Simulation summary

pristine Co(0001), ordered monolayer of the alcohol C4H10O (R-OH → RO* + ½ H2, R = butyl), grafting density 3.81 molecules/nm², 1 per simulation cell / rev-vdW-DF2 / count of tail torsion angles in the gauche state: 0 per cell / average number of bonds formed with the substrate: 3 per molecule / average O–Co bond length (molecule–surface): 1.99 angstrom
pristine Ru(0001), ordered monolayer of the phosphonic acid C11H25O3P (R-PO(OH)2 → RPO3H* + ½ H2, R = undecyl), grafting density 4.54 molecules/nm², 2 per simulation cell / rev-vdW-DF2 / count of tail torsion angles in the gauche state: 0 per cell / average number of bonds formed with the substrate: 3 per molecule / average O–Ru bond length (molecule–surface): 2.23 angstrom
Al2O3(0001) (α phase, clean surface), ordered monolayer of the phosphonic acid C10H6F17O3P (R-PO(OH)2 → RPO3H* + H*, R = 1H,1H,2H,2H-perfluorodecyl, H* on a surface anion), grafting density 2.56 molecules/nm², 1 per simulation cell / rev-vdW-DF2 (remark: protons moved, so the layer isn't quite the equation's product; includes a rearrangement of the surface) / count of tail torsion angles in the gauche state: 0 per cell / average number of bonds formed with the substrate: 3 per molecule / average O–Al bond length (molecule–surface): 1.82 angstrom
pristine Cu(111), ordered monolayer of the thiol C11H25NS (R-SH → RS* + ½ H2, R = 11-aminoundecyl), grafting density 4.55 molecules/nm², 1 per simulation cell / rev-vdW-DF2 (remark: without the metal adatoms that real thiolates bind) / count of tail torsion angles in the gauche state: 0 per cell / average number of bonds formed with the substrate: 2 per molecule / average S–Cu bond length (molecule–surface): 2.29 angstrom